Computed values

reduced-density amorphous InGaZnO4 (ρ = 4.75 g cm⁻³), Zn atom (bonded to 4 O at 1.87 to 2.10 Å), sample 3, generated by quenching, no defect introduced by LAK on r²SCAN geometries (remark: such values missed their lab check; a learned potential made the glass) -> nuclear quadrupole coupling constant C_Q of ⁶⁷Zn -32.0 MHz